Formula; Space group; System; Theory; Result
CoAl4; I4/mmm; -; PET-OMAD-S (machine-learned potential); "Voigt–Reuss–Hill shear modulus 48.99 GPa; isotropic Young's modulus in the Voigt–Reuss–Hill (VRH) scheme 126.3 GPa; stiffness matrix element C11 212.5 GPa; stiffness matrix element C12 48.52 GPa; stiffness matrix element C13 62.64 GPa; stiffness matrix element C33 139.4 GPa"
Au3Cu5; Cmmm; at 6 GPa; r²SCAN; density of electronic states g(E) within roughly 0.2 eV on either side of the Fermi level 0.276 states/eV per atom
Pd4Ni; I4/mmm; +2% uniaxial strain along [110], other dimensions held; MACE-MPA-0 (machine-learned potential); "total energy per atom referenced to zero strain 3.426 meV per atom; uniaxial tensile stress (negative in compression) 3.682 GPa"
RhCu3; Cmmm; -; PET-OMat-S (machine-learned potential); "Voigt–Reuss–Hill shear modulus 55.71 GPa; isotropic Young's modulus in the Voigt–Reuss–Hill (VRH) scheme 150.5 GPa; polycrystalline Poisson's ratio ν (Hill average) 0.351; polycrystalline longitudinal sound velocity 4.992 km/s; shear sound speed (polycrystalline) 2.392 km/s; Debye temperature from elastic constants 344.9 K"
ordered Cd0.25Hg0.75Se0.75Te0.25; R3m; -; GGA-PBEsol; bulk modulus 48 GPa
GaAl2PN2; P3m1; -; r²SCAN; density of electronic states g(E) within roughly 0.2 eV on either side of the Fermi level 0.078 states/eV per atom
BaSrZnTeO6; F-43m; -; LDA+U; calculated minimum direct energy gap 1.298 eV
ordered Cd0.75Zn0.25S0.5Te0.5; P3m1; -; r²SCAN; hole effective mass (harmonic mean over directions) 0.319 m₀